Formula	Symmetry	observed	Functional	Result
Cs2LiScCl6	P-3m1	-	r2SCAN+rVV10	magnetic moment per atom 0.00 Bohr magnetons per atom
polonium dioxide	Fm-3m, #225	-	r2SCAN+rVV10	magnetic moment per atom 0.00 Bohr magnetons per atom
Fe2O3	C2/c	Fe2O3 (α): band gap = 2.2 eV (300 K, indirect)	HSE06	calculated bandgap energy 2.78 eV
MnFeCo2	Fm-3m	-	r2SCAN	max. atomic moment 3.15 μB; J<sub>s</sub> 2.31 T; magnitude of the spin polarisation P at the Fermi energy 21 %; energy gain of the FM state over the most stable alternative spin configuration 259.9 meV per magnetic atom
KTl2AlF6	Fm-3m	-	mBJ	calculated TB-mBJ direct–fundamental bandgap difference ΔE<sub>g</sub> 0.00 eV
PaIrSn	F-43m, #216	-	HSE06	calculated bandgap energy 0.89 eV
CoFeMoO<sub>6</sub>	P4<sub>2</sub>nm, #102	-	r2SCAN+rVV10	volume 9.9 Å³/atom
Cs<sub>2</sub>SnBi<sub>2</sub>	P4<sub>2</sub>/mcm, #132	-	HSE06	volume 51.1 Å³/atom